Simulation summary

At the PBEsol level, a (11-20)-oriented surface of rhombohedral MgInAlO4 in R3m (6.6 Å thick film) shows an ionization potential (IP) of 5.91 eV.
According to HSE06@PBE, a (11-20)-oriented surface of trigonal InGaAlP3 in P3m1 (6.0 Å thick film) has an ionization potential (IP) of 5.93 eV.
According to HSE06, a (11-20)-oriented surface of rhombohedral B2NP in R3m (8.7 Å thick film) has an ionization potential (IP) of 5.31 eV.
At the PBE level, the (11-20) surface of BaAlSiH in P3m1 (4.3 Å film) shows an ionization potential (IP) of 3.71 eV.
At the HSE06@PBE level, a (0001)-oriented surface of lonsdaleite (C) (10.4 Å layer with hydrogen surface passivation) shows an ionization potential (IP) of 3.81 eV.
According to PBE, a (10-10)-oriented surface of wurtzite InN in P6_3mc (6.1 Å thick film) has an ionization potential (IP) of 5.07 eV.
At the PBE+D3 level, a (11-20)-oriented surface of trigonal ordered Na1.5Li1.5Sb in P3m1 (7.6 Å thick film) shows an ionization potential (IP) of 3.35 eV.
According to r2SCAN, a sheet of InGaSeTe in P3m1 (3 layers) (remark: doubtful) has an ionization potential (IP) of 5.58 eV.
According to optB88-vdW, a (100)-oriented film of SrZnPF (thickness ≈ 8 Å, Mg substituted for the outermost Zn) has an ionization potential (IP) of 3.73 eV.
According to PBE+D3, a (100)-oriented surface of orthorhombic Cd2HgF6 in Immm (3.8 Å thick film) has an ionization potential (IP) of 7.37 eV.
According to HSE06@PBE, a 2D sheet of trigonal ordered In0.5Ga0.5Se in P3m1 (1 monolayer) (remark: doubtful) has an ionization potential (IP) of 6.31 eV.
According to PBEsol, a (11-20)-oriented surface of rhombohedral Al2CS in R3m (3.4 Å thick film) has an ionization potential (IP) of 4.86 eV.
At the PBEsol level, a (110)-oriented surface of monoclinic ordered Hf0.5Ti0.5O2 in C2/m (3.6 Å thick film) shows an ionization potential (IP) of 7.64 eV.
At the revPBE level, the (11-20) surface of LiInAsCl in R3m (4.2 Å film) shows an ionization potential (IP) of 5.13 eV.
At the PBEsol level, a 2D sheet of monoclinic HfSSe in P2/m (2-layer-thick film) shows an ionization potential (IP) of 5.72 eV.
At the r²SCAN+D3(BJ) level, a 2D sheet of rhombohedral ordered InSe0.5S0.5 in R3m (3-layer-thick film) (remark: doubtful) shows an ionization potential (IP) of 6.06 eV.
According to r²SCAN+rVV10, a (010)-oriented surface of monoclinic ordered AlP0.5As0.25Sb0.25 in Cm (10.1 Å thick film) has an ionization potential (IP) of 5.49 eV.
At the LDA level, a (010)-oriented surface of orthorhombic ordered Ge0.125Si0.875 in Cmm2 (4.7 Å layer with hydrogen surface passivation) shows an ionization potential (IP) of 5.21 eV.
According to PBEsol, a (11-20)-oriented surface of trigonal BeZn3S3Se in P3m1 (3.7 Å thick film) has an ionization potential (IP) of 6.38 eV.
At the RPBE+D3 level, a (110)-oriented surface of half-Heusler LiZnN (8.7 Å thick film) shows an ionization potential (IP) of 3.73 eV.
At the LDA level, a (11-20) film of Ga2PSb (about 8 Å thick, with Bi for the outermost Sb) shows an ionization potential (IP) of 4.91 eV.
According to PBEsol, a (11-20)-oriented surface of rhombohedral BeZnS2 in R3m (5.4 Å thick film) has an ionization potential (IP) of 6.27 eV.
According to HSE06, a 2D sheet of Ge4H has an ionization potential (IP) of 4.71 eV.
At the r2SCAN level, a (110)-oriented surface of B1 ZnO (9.0 Å thick film) shows an ionization potential (IP) of 5.28 eV. In experiments on ZnO (P63mc), the ionisation energy is 7.92 eV.